crystal	system	theory	remark	result
a free-standing (101) film of 6 cation layers cut from tetragonal (P42/nmc) Hf0.5Zr0.5O2	indexed on a 3.6 × 3.6 × 5.2 Å cell, Hf and Zr in alternate planes, with 2 H2O taken up on each face, doped with 1 La for Hf and 1 interstitial H per 45 Å² cell, dopants in the middle layers	LDA on r²SCAN+rVV10 geometries	not checked against measurements	E_sol (from H₂O and hexagonal La₂O₃, releasing m-HfO₂) 0.297 eV per La
substrate-free ZrO₂ film with a thickness of 6 cation layers, cut parallel to the (111) plane of the polar Pca21 crystal	polar axis c, 1×2 cell, with 2 × (OH⁻ added on the positive face and H⁺ added on the negative face), doped with 2 La for Zr and 1 O vacancy per 92 Å² cell, dopants in the middle layers	one-shot HSE06 on r²SCAN+rVV10 orbitals and geometries	not checked against measurements	solution energy (hexagonal La₂O₃ consumed, monoclinic ZrO₂ formed) 0.523 eV per La